First-principles data

Calculations on a sheet of ThOI2 in R3m (4 layers) with rVV10 (remark: doubtful) yield an ionization energy of 5.8 eV.
Calculations on the Br_{Se} defect (site 5 of 5) in Hg6SSe5 in #1 (1 in 10) with HSE06 yield a calculated E_gap (HOMO-LUMO) of 0.000 eV.
With AM05, we obtain for Mg substituting for In in In4PAsSb2 in I-42m (1 in 16) (remark: doubtful: it includes the strain energy of another functional's geometry) a substitution energy of 0.0 eV.
With r²SCAN, we obtain for Cd2Zn3Hg3S2Te6 in #5 a mean interatomic distance between mercury and its 4 nearest neighbouring atoms of 2.795 Å and a mean interatomic distance between zinc and its 4 nearest neighbouring atoms of 2.600 Å.
Calculations on the Fr5HF4(001) surface in #87 (6.1 Å film) with HSE06 yield a specific surface energy of 0.1 J/m^2.
Calculations on Ru2Co3 in #71 with PBEsol yield a calculated band-gap energy of 0.0 eV.
With r²SCAN, we obtain for Cd substituting for Mg (12-fold site) in Mg8YAg4 in C2/m (1 in 16) a substitution energy of -0.2 eV.
With MS0, we obtain for the (100) surface of YInO3 (yttrium indium oxide) in #62 (11.6 Å film) an ionization energy of 6.0 eV.